formula, space group, case, functional, work function Φ [eV]
TiHfCN, P4/mmm, "(110) surface, 11.0 Å film", r²SCAN, 2.9